In experiments on SiS2 (Ibam), the density is 2.02 g/cm³ (orthorhombic) and the cohesive energy is 4.21 eV per atom (heats of formation). r2SCAN+rVV10 predicts that orthorhombic SiS2 (Ibam) has a density of 2.10 g/cm³, an energy above competing phases of 8 meV/atom and a cohesive energy of 4.39 eV/atom. r2SCAN gives MgTi4N5 (I4/m) a net magnetic moment of 0.00 μB per atom. HSE06 gives BiSb2O6 (No. 15) a theoretical least direct gap of 3.67 eV. r2SCAN+rVV10 predicts that HfZrGe2SbTe (No. 129) has a shear modulus of 69 GPa and a Young's modulus of 170 GPa. r2SCAN gives Zr4RhIn (No. 123) a volume of 20.8 Å³ per atom. In the lab, MnTe (P63/mmc) shows a density of 6.062 g/cm³ (α, NiAs type, 298 K, X-ray unit cell volume) and a cohesive energy of 585 kJ/mol, or 3.03 eV per atom (heats of formation). r2SCAN predicts that α-MnTe (P63/mmc) has a density of 6.19 g/cm³, an energy above competing phases of 48 meV/atom and a cohesive energy of 3.31 eV/atom. r2SCAN predicts that Ti2Mo3N6 (No. 193) has a formation energy of -1.08 eV per atom. HSE06 predicts that ordered ZnTe0.25S0.75 (No. 160) has a theoretical band gap of 1.20 eV.